Simulation summary

| compound | space group | expt. | functional | remark | calculated band gap [eV] |
|---|---|---|---|---|---|
| LaAsS | No. 62 | - | DFT-HSE06 | - | 0.00 |
| Sn<sub>6</sub>SiO<sub>8</sub> | No. 216 | - | DFT-HSE06 | - | 2.25 |
| KSr<sub>2</sub>Y<sub>2</sub>Ge<sub>2</sub>O<sub>8</sub>(AsO<sub>4</sub>) | No. 142 | - | DFT-HSE06 | - | 4.99 |
| ZrSe3 | P21/m | optical gap = 1.2 eV (ZrSe3 type, optical absorption) | optB86b-vdW | - | 0.08 |
| BaTb<sub>2</sub>Se<sub>4</sub> | No. 62 | - | DFT-HSE06 | 4f levels left out | 2.14 |
| Ca<sub>2</sub>TiSnO<sub>6</sub> | No. 14 | - | DFT-HSE06 | - | 4.85 |
| KZnRhSe<sub>3</sub> | No. 160 | - | DFT-HSE06 | - | 2.01 |
| Li3Hf9N11 | P-3m1 | - | DFT-r2SCAN | - | 0.00 |
| Hf<sub>16</sub>Zr<sub>7</sub>Ge<sub>8</sub>MoO<sub>64</sub> | No. 111 | - | DFT-HSE06 | - | 2.91 |
| Mg<sub>3</sub>Ga<sub>3</sub>N<sub>5</sub> | No. 166 | - | DFT-HSE06 | - | 1.33 |
| W7ReSi4 | P4mm | - | DFT-r2SCAN | - | 0.00 |
| NiThO<sub>3</sub> | No. 62 | - | r²SCAN+U | - | 3.94 |
| YAg<sub>2</sub>Sn<sub>5</sub>Te<sub>8</sub> | No. 139 | - | DFT-r2SCAN | - | 0.00 |
| CdZn2Sn3N6 | P21 | - | r²SCAN+rVV10 | - | 0.20 |
| Rh<sub>3</sub>Pt<sub>3</sub>Sn<sub>2</sub>Bi<sub>4</sub> | No. 12 | - | r²SCAN+rVV10 | - | 0.00 |
| Nb<sub>2</sub>WO<sub>8</sub> | No. 59 | - | DFT-HSE06 | - | 3.13 |